Calculated properties

Calculations on a free-standing rutile (P42/mnm) TiO2(110) slab with 6 cation layers (2×1 cell, bare, doped with 1 Zn for Ti and 1 O vacancy per 38 Å² cell, dopants in the second cation layer) with one-shot HSE06 on r²SCAN+rVV10 orbitals and geometries (remark: the same calculation in r2SCAN+rVV10 missed its lab check) yield an E_seg relative to the middle of the film (negative means favorable) of 0.280 eV per Zn.

Calculations on an N atom (bonded to 2 H and C, and to Hf of the surface) of intact adsorbed MeNH2 on amorphous HfO2 bearing 6.7 OH groups per square nanometer (coverage 0.84 per nm²) with PBEsol ΔSCF on r²SCAN+rVV10 geometries (remark: not checked against measurements; one small patch, and a learned potential made the glass) yield a core-level N 1s binding-energy shift (relative to N bonded to 2 H and C in gaseous MeNH2) of -0.29 eV.

Calculations on a Ga atom (bonded to 5 O; to 6 O without the defect; 3.26 Å from the defect) at interstitial H (charge -1; as a hydroxyl; nearest metals Ga at 2.5 Å, Ga at 2.5 Å, Ga at 2.7 Å, Ga at 2.9 Å and Ga at 3.1 Å) in Ga2O3 in the amorphous phase with DFT-r2SCAN (remark: not checked against measurements; a learned potential made the glass; metals trap two of the electrons; without the cell's charged background, about 0.2 eV higher per unit of positive charge; with the core hole its sign may differ) yield an initial-state ΔBE(Ga 1s) vs. the Ga mean in the defect-free film of 0.20 eV and a Ga 1s BE shift (initial state only, same atom, defective minus pristine) of 0.38 eV.

With DFT-HSE06, we obtain for a normal Si–Si bond carrying an added N atom close to the Si(001)/Si4O5N2 interface (1.0 Å into the Si from interface 1) (remark: one site in one model; shallow levels aren't counted) a thermodynamically stable charge state with the Fermi level at the Si valence band maximum of 0.00 e and a q(E_F = E_C), Si of -1 e.

With r²SCAN+rVV10, we obtain for Co_2 cluster on the clean AlN(10-10) surface (lowest form found, unreacted with the surface) (remark: this method missed its lab check) a cluster binding energy per atom vs. separated adatoms on the surface (positive = bound) of 0.51 eV, an energy cost of splitting off one atom as an isolated adatom of 1.02 eV and an average binding energy per atom of the supported cluster, free-atom reference (positive = bound) of 3.23 eV.

With RPBE//rev-vdW-DF2, we obtain for the reaction Zr(CH3O)(MeCp)2(CH3)* → Zr(cyclo[C(CH3)CHCCHCH])(CH3O)(MeCp)(CH3)* + H* on Al-terminated D023-ZrAl3(110) a transition-state energy relative to the gas-phase reactant of 1.29 eV.

Calculations on N on O's site next to a vacancy of In in bixbyite In2O3 in Ia-3 (charge 0, C1 symmetry, atom: the defect's N, with 1 O and 1 In as neighbours) with DFT-r2SCAN yield a bond angle θ(O-N-In) of 119 °.

With DFT-PBEsol, we obtain for Mn_6 cluster on the clean RuAl(110) surface (lowest flat-lying form) a closest Mn···Mn contact within the cluster of 2.40 angstrom, a d_min to surface Ru of 2.41 angstrom, a Bader charge transfer from the cluster to the support (positive when the cluster loses electrons) of 1.04 e, a Hirshfeld-partitioned net spin moment on the supported cluster of 7.7 μB and an adhesion energy relative to the free cluster frozen in its supported geometry (positive = bound) of 17.27 eV.